Computed values

Calculations on the etch step (*O)SiF2(CH3) + HF(g) → *OH + SiF3(CH3)(g) (HF breaking the last Si-O back bond) on single-silanol-terminated (101) surface of α-cristobalite SiO$_{2}$ with a hydroxyl density of 4.9 nm⁻² (simulation cell of 1.63 nm²) with HSE06-D3(BJ)//r²SCAN+rVV10 with a ωB97M-V cluster correction (remark: r2SCAN+rVV10 missed its lab check on barriers) yield an activation barrier (from the adsorbed state) of 1.28 eV, a transition-state energy (relative to the separated reactants) of 0.73 eV and a reverse barrier (from the adsorbed products) of 1.07 eV.